Calculated properties

When the reaction N-H* + HfCl4 → N-HfCl3* + HCl at a full inhibitor layer of trichloro(propyl)silane (bound by Si(nPr)Cl3 + H* → SiC3H7Cl2* + HCl; 2.6 per nm²), less one molecule per cell, on amorphous Si3N4, surface groups: 4.3 NH2/nm² + 4.3 NH/nm² (1.16 nm² cell) is calculated with r2SCAN+rVV10 (remark: an unconfirmed saddle; one patch of a glass that a learned potential made; the slab has a lower form), the q_Bader of the reacting H atom at the transition state is 0.32 e, the q_Bader of the reacting Hf atom at the transition state is 2.46 e and the q_Bader of the reacting Cl atom at the transition state is -0.34 e. When the reaction C4H9* → C4H8 + H* at a full inhibitor layer of butanethiol (bound by BuSH → C4H9* + S* + ½ H2; 2.7 per nm²) on bare (110) face of tungsten (1.48 nm² cell) is calculated with r2SCAN+rVV10, the q_Bader of the reacting H atom at the transition state is -0.20 e. When the reaction O-H* + Si(nPr)(OMe)3 → O-Si(nPr)(OMe)2* + MeOH (Si(nPr)(OMe)3 = trimethoxy(propyl)silane) on a-SiO2 slab with 4.1 surface OH per nm² (1.45 nm² cell) is calculated with r2SCAN+rVV10 (remark: one patch of a glass that a learned potential made; the slab has a lower form), the q_Bader of the reacting H atom at the transition state is 0.66 e and the q_Bader of the reacting Si atom at the transition state is 3.20 e. When the etch step *NH2 + *NH → *N + NH3(g) (NH3 forming from NH2 and a neighbouring NH; once the site has reacted with 3 HCl) on TiN (100) surface, no adsorbates (1.16 nm² cell) is calculated with r2SCAN+rVV10 (remark: the saddle covers only a later part of the step), the q_Bader(H, reacting atom) at the TS is 0.46 e. We ran r2SCAN+rVV10 on the reaction OH* + Hacac → acac* + H2O (Hacac = acetylacetone (enol)) on model Ru native oxide: disordered RuO2 overlayer on Ru(0001), 3.8 OH per nm² (1.57 nm² cell) (remark: an unconfirmed saddle; one patch of a glass that a learned potential made) and found that its q_Bader of the reacting H atom at the transition state is 0.67 e. We ran r2SCAN+rVV10 on the reaction O-H* + MoO2Cl2 → O-MoOCl2(OH)* on a-TiO2 slab with 4.1 surface OH per nm² (1.46 nm² cell) (remark: one patch of a glass that a learned potential made) and found that its q_Bader of the reacting H atom at the transition state is 0.63 e and its q_Bader of the reacting Mo atom at the transition state is 2.57 e. We ran r2SCAN+rVV10 on the reaction OH* + BuPO3H2 → O2P(OH)Bu* + H2O (BuPO3H2 = butylphosphonic acid) on a-Ta2O5 slab with 4.7 surface OH per nm² (1.27 nm² cell) (remark: one patch of a glass that a learned potential made; the slab has a lower form) and found that its q_Bader of the reacting H atom at the transition state is 0.67 e. When the reaction C5H7O2* + H2O → Hacac + OH* at a full inhibitor layer of acetylacetone (enol) (bound by Hacac → C5H7O2* + ½ H2; 3.3 per nm²) on bare (110) face of molybdenum (1.54 nm² cell) is calculated with r2SCAN+rVV10 (remark: the reference surface relaxed to a lower form), the q_Bader of the reacting H atom at the transition state is 0.64 e. We ran r2SCAN+rVV10 on the reaction O-H* + Hf(MeCp)2Me(OMe) → O-Hf(MeCp)2Me* + MeOH (Hf(MeCp)2Me(OMe) = methoxo(methyl)bis(methylcyclopentadienyl)hafnium) at a full inhibitor layer of acetic acid (bound by AcOH + OH* → C2H3O2* + H2O; 6.7 per nm²), less one molecule per cell, on a-HfO2 slab with 6.7 surface OH per nm² (1.19 nm² cell) (remark: a surface atom is drawn up, over an unknown barrier; an unconfirmed saddle; one patch of a glass that a learned potential made) and found that its q_Bader of the reacting H atom at the transition state is 0.62 e and its q_Bader of the reacting Hf atom at the transition state is 2.30 e. When the reaction O-H* + Mo(NMe2)4 → O-Mo(NMe2)3* + HNMe2 (Mo(NMe2)4 = tetrakis(dimethylamido)molybdenum) on m-ZrO2(-111) hydroxylated with 4.5 bridging OH nm⁻² (1.33 nm² cell) is calculated with r2SCAN+rVV10 (remark: its electronic state is in doubt), the q_Bader of the reacting H atom at the transition state is 0.55 e, the q_Bader of the reacting Mo atom at the transition state is 1.90 e and the q_Bader of the reacting N atom at the transition state is -1.16 e. We ran r2SCAN+rVV10 on the reaction C2H5* → H* + C2H4(g) (β-hydride elimination; the group's β H atom goes to the C atom that bore the alkyl) at two neighbouring top atoms (C-C2H5 and C-H) on 4H-SiC(000-1), otherwise H-terminated (0.98 nm² cell) and found that its Bader charge of reacting H (TS) is 0.26 e. We ran r2SCAN+rVV10 on the reaction BuPO3H2 → O2P(OH)Bu* + H* (by O-H scission; BuPO3H2 = butylphosphonic acid) on bare (0001) face of ruthenium (1.01 nm² cell) and found that its q_Bader of the reacting H atom at the transition state is 0.25 e. We ran r2SCAN+rVV10 on the reaction O-H* + Ru(EtCp)2 → O-Ru(EtCp)* + EtCpH (Ru(EtCp)2 = bis(ethylcyclopentadienyl)ruthenium) at a full inhibitor layer of aniline (bound by aniline + OH* → C6H6N* + H2O; 3.6 per nm²) on OH-terminated wz-CoO(0001), 5.7 bridge-bonded OH per nm², a model for cobalt's native oxide (1.40 nm² cell) (remark: an unconfirmed saddle; other bonds change too) and found that its q_Bader of the reacting H atom at the transition state is 0.41 e, its q_Bader of the reacting Ru atom at the transition state is 0.85 e and its q_Bader of the reacting C atom at the transition state is -0.21 e. When the reaction O-H* + HfCpCl3 → O-HfCl3* + CpH (HfCpCl3 = trichloro(cyclopentadienyl)hafnium) on amorphous WO3, OH coverage 4.1 nm⁻² (native WOx model) (1.46 nm² cell) is calculated with r2SCAN+rVV10 (remark: one patch of a glass that a learned potential made), the q_Bader of the reacting H atom at the transition state is 0.41 e and the q_Bader of the reacting Hf atom at the transition state is 2.50 e. When the reaction O-H* + WF6 → O-WF5* + HF (first ligand exchange) on amorphous InGaZnO4 with 6.9 OH per nm² (1.16 nm² cell) is calculated with r2SCAN+rVV10 (remark: one patch of a glass that a learned potential made; other bonds change too), the Bader charge of reacting H (TS) is 0.72 e, the Bader charge of reacting W (TS) is 3.41 e and the Bader charge of reacting F (TS) is -0.76 e. When the reaction C4H10O3P* + H2O → BuPO3H2 + OH* at a full inhibitor layer of butylphosphonic acid (bound by BuPO3H2 + OH* → PC4H10O3* + H2O; 5.6 per nm²) on Cu2O(100) slab with 5.6 bridge-bonded OH per nm² (native Cu oxide model) (1.43 nm² cell) is calculated with r2SCAN+rVV10, the q_Bader of the reacting H atom at the transition state is 0.66 e.